Calculated properties

We ran B3LYP-D4/C-PCM with no outer waters on [Fe(C₂H₄NO₂)(OH)(H₂O)₃]⁺ in aqueous solution (octahedral, sextet, ligand bound by 1 amine N and 1 carboxyl O; ligand, in any protonation state: glycinate) and found that its iron–carboxyl oxygen bond length is 2.023 Å, its length of the bond between Fe and the amine N of the ligand is 2.156 Å, its Fe–O distance to the hydroxido ligand is 1.848 Å, its d_min(Fe–OH2) is 2.115 Å and its maximum Fe–O distance to coordinated water is 2.138 Å.